First-principles data

We ran r2SCAN on calcium metatantalate [C2/m] and found that its lowest ω_opt(Γ) (< 0 if imaginary) is 118.0 cm-1, its average electronic part of the relative permittivity is 3.711 and its directionally averaged long-wavelength refractive index is 1.927.

When BrNaO2Sr2 [R-3m] is calculated with SevenNet-l3i5 (machine-learned potential), the lowest ω_opt(Γ) (< 0 if imaginary) is 37.34 cm-1.

We ran HSE06 on the V-Ru compound V5Ru [Cmmm] (biaxial ε_∥ = +1.5%, (100) plane) and found that its lowest ω_opt(Γ) (< 0 if imaginary) is 206.4 cm-1.

When the barium aluminum selenide BaAl2Se4 [Ama2] is calculated with MACE-MPA-0 (machine-learned potential), the lowest ω_opt(Γ) (< 0 if imaginary) is -39.05 cm-1.

We ran PBEsol on ScCo2Pb [Fm-3m] and found that its lowest ω_opt(Γ) (< 0 if imaginary) is 168.4 cm-1.

When tellurium(VI) fluoride [Im-3m] (under 8 GPa) is calculated with r2SCAN+D3(BJ), the lowest ω_opt(Γ) (< 0 if imaginary) is -127.3 cm-1.

When ThCr2Si2-type Co2LaP2 (under 6 GPa) is calculated with PBEsol, the lowest ω_opt(Γ) (< 0 if imaginary) is 137.1 cm-1.

We ran SevenNet-0 (machine-learned potential) on the barium magnesium germanide Ba2Mg3Ge [R-3m] and found that its lowest ω_opt(Γ) (< 0 if imaginary) is 43.18 cm-1.

When the zirconium tantalum aluminum carbide ZrTaAlC [P-3m1] is calculated with PET-MAD-S 1.6 (machine-learned potential), the lowest ω_opt(Γ) (< 0 if imaginary) is 70.80 cm-1.

We ran r2SCAN on the vanadium copper sulfide V2CuS4 [Imm2] (under 20 GPa) and found that its lowest ω_opt(Γ) (< 0 if imaginary) is 52.45 cm-1.

We ran HISS on RuPtO4 [Cmmm] (-1.2% biaxial strain in the (001) plane) (remark: doubtful: the run may have ended in a false, metastable or unconverged electronic or spin state) and found that its lowest ω_opt(Γ) (< 0 if imaginary) is -824.2 cm-1.

When theta-aluminum(III) oxide [C2/m] is calculated with PBEsol, the lowest ω_opt(Γ) (< 0 if imaginary) is 186.0 cm-1, the average electronic part of the relative permittivity is 3.204 and the directionally averaged long-wavelength refractive index is 1.790. Experiment gives Al2O3 (phase not stated) an electronic permittivity of 3.05 and a refractive index of 1.768 (single crystal, at 589.3 nm, 300 K).

When strontium hexafluoroplumbate(IV) [R-3] is calculated with r2SCAN, the lowest ω_opt(Γ) (< 0 if imaginary) is 89.21 cm-1, the average electronic part of the relative permittivity is 2.622, the directionally averaged long-wavelength refractive index is 1.619 and the birefringence (n_e − n_o) is 0.077.

We ran r2SCAN on the magnesium cadmium zinc telluride Mg2Cd2ZnTe5 [R3m] and found that its lowest ω_opt(Γ) (< 0 if imaginary) is 21.67 cm-1.

When the Mg-Y-Au-Cd compound MgYAu2Cd2 [P-3m1] is calculated with HSE12, the lowest ω_opt(Γ) (< 0 if imaginary) is 50.32 cm-1.

We ran HSE06 on SrRhGa [P4/nmm] (+1.5% biaxial strain in the (001) plane) and found that its lowest ω_opt(Γ) (< 0 if imaginary) is 91.02 cm-1.

We ran optPBE-vdW on the gold lanthanum oxide AuLaO2 [R-3m] and found that its lowest ω_opt(Γ) (< 0 if imaginary) is 79.80 cm-1.

When the iridium tin sulfide IrSnS [P2_1/c] is calculated with r2SCAN, the lowest ω_opt(Γ) (< 0 if imaginary) is 93.82 cm-1.

We ran CHGNet 0.3.0 (machine-learned potential) on the lithium strontium phosphide LiSrP [P-6m2] (biaxial ε_∥ = -1.2%, (11-20) plane) and found that its lowest ω_opt(Γ) (< 0 if imaginary) is 117.9 cm-1.

We ran PET-OMAD-S (machine-learned potential) on AlAs4Sb3 [P3m1] (in the In3AlAs4 lattice) and found that its lowest ω_opt(Γ) (< 0 if imaginary) is -40.02 cm-1.

We ran PET-OMat-S (machine-learned potential) on TiPtCu4 [F-43m] (+3% shear strain between [110] and [001]) and found that its lowest ω_opt(Γ) (< 0 if imaginary) is 67.00 cm-1.

When AgSSeY [P3m1] is calculated with HSE06, the lowest ω_opt(Γ) (< 0 if imaginary) is 15.41 cm-1.

We ran SevenNet-0 (machine-learned potential) on plumbic oxide [C2/m] (under 12 GPa) and found that its lowest ω_opt(Γ) (< 0 if imaginary) is 66.00 cm-1.

We ran r2SCAN on ordered GaAs0.8P0.2 [Imm2] (remark: doubtful) and found that its lowest ω_opt(Γ) (< 0 if imaginary) is 68.73 cm-1.

We ran PBEsol on the Ti-Ru-Rh compound TiRu6Rh [Fm-3m] and found that its lowest ω_opt(Γ) (< 0 if imaginary) is 95.01 cm-1, its total EPC strength λ is 0.617 and its electronic mean free path ℓ at room temperature is 5.153 nm.

We ran r2SCAN on the indium gallium aluminum nitride In2GaAl2N5 [R3m] (uniaxially strained by +2% along [1-100]) and found that its lowest ω_opt(Γ) (< 0 if imaginary) is 62.03 cm-1.

When Ba2SrAs2 [P-3m1] (+1.5% biaxial strain in the (0001) plane, other dimensions held) is calculated with r2SCAN, the lowest ω_opt(Γ) (< 0 if imaginary) is 70.04 cm-1.

When silver thioaluminate [P3m1] (biaxial ε_∥ = -1.5%, (0001) plane) is calculated with PBEsol, the lowest ω_opt(Γ) (< 0 if imaginary) is 46.04 cm-1, the average electronic part of the relative permittivity is 8.139, the directionally averaged long-wavelength refractive index is 2.853 and the birefringence (n_e − n_o) is 0.212. In experiments on unstrained AgAlS2 (chalcopyrite, I-42d), the refractive index is 2.3.

We ran r2SCAN on AgAuSe4SiZn [I-4] and found that its lowest ω_opt(Γ) (< 0 if imaginary) is -28.90 cm-1.

When CdK2Se4Si [I-42m] is calculated with r2SCAN, the lowest ω_opt(Γ) (< 0 if imaginary) is 62.23 cm-1.

When HgMg3Se2Te2 [P3m1] (in the Cd3HgSe2Te2 lattice) is calculated with PET-OMat-S (machine-learned potential), the lowest ω_opt(Γ) (< 0 if imaginary) is 25.52 cm-1.

When chalcopyrite CuBSe2 [I-42d] (+3% uniaxial strain along [110], other dimensions held) is calculated with PBEsol, the lowest ω_opt(Γ) (< 0 if imaginary) is 72.38 cm-1, the average electronic part of the relative permittivity is 10.01 and the directionally averaged long-wavelength refractive index is 3.164.